{"compound": "Si dangling bond backed by two O and one Si near the SiO2/Si(110) interface", "system": "1.4 Å into the amorphous SiO2 from interface 1, total charge 0, reaction: Si• + HF → Si-F + H", "method": "r²SCAN+rVV10", "remark": "one path at one site in one model; the released atom ends up bonded, not free; not checked against measurements", "total-energy change from initial to final state [eV]": -1.18}